r2SCAN predicts that SrRhN4 [Fmmm] has a density of 4.87 g/cm³, a cohesive energy of 4.71 eV/atom and a states at Fermi level of 0.027 per eV per atom. r2SCAN+rVV10 predicts that InAsSe3 [#12] has a density of 5.68 g/cm³, an energy above competing phases of 9 meV/atom and a cohesive energy of 3.16 eV/atom. r2SCAN predicts that Ru2WO6 [#60] has a density of 8.48 g/cm³, an energy above competing phases of 43 meV/atom, a cohesive energy of 5.76 eV/atom and a states at Fermi level of 0.16 per eV per atom. r2SCAN+rVV10 gives K3NbTe4 [#217] a density of 3.96 g/cm³ and a cohesive energy of 3.38 eV/atom. r2SCAN predicts that ZrMo3N [P4/mmm] has a density of 8.91 g/cm³, an energy above competing phases of 185 meV/atom, a cohesive energy of 6.07 eV/atom and a states at Fermi level of 0.65 per eV per atom. r2SCAN predicts that beta-LiPb [#221] has a density of 8.01 g/cm³, a cohesive energy of 2.52 eV/atom and a states at Fermi level of 0.324 per eV per atom. r2SCAN predicts that Sr3Sc3Sb4 [P21/m] has a density of 4.51 g/cm³, an energy above competing phases of 132 meV/atom, a cohesive energy of 3.77 eV/atom and a states at Fermi level of 0.36 per eV per atom. r2SCAN gives Cu2SiO3(O2) [#13] a density of 4.58 g/cm³, an energy above competing phases of 178 meV/atom and a cohesive energy of 4.68 eV/atom. r2SCAN predicts that Cu9Ge [#2] has a density of 9.07 g/cm³, an energy above competing phases of 6 meV/atom and a states at Fermi level of 0.29 per eV per atom. r2SCAN gives GdZrO4 [#55] a density of 7.35 g/cm³, an energy above competing phases of 17 meV/atom and a cohesive energy of 6.95 eV/atom. r2SCAN+rVV10 predicts that Hg3(BH4)2Te2 [#199] has a density of 6.28 g/cm³, an energy above competing phases of 93 meV/atom and a cohesive energy of 2.54 eV/atom. PBEsol predicts that CoNi4PdB2 [#31] has a density of 9.08 g/cm³, an energy above competing phases of 65 meV/atom and a states at Fermi level of 0.90 per eV per atom.